Simulation summary

Task: estimate the HSE06 ΔSCF on r2SCAN geometries result for an In atom (neighbours O at 2.13, 2.16, 2.16, 2.21 and 2.22 Å; H at 1.89 Å; nearest metal In at 3.01 Å; 1.89 Å from the defect) at two interstitial H from a split H2 (charge 0; as one H on metal and a hydroxyl; the metals nearest to either H are In at 1.9 Å, In at 2.1 Å, In at 2.6 Å, In at 2.6 Å and In at 3.1 Å) in amorphous In2O3 (remark: not checked against measurements; a learned potential made the glass; includes a lasting rearrangement of the glass).
Answer: In 3d core-level shift (CLS) from the mean In binding energy in the pristine film -0.27 eV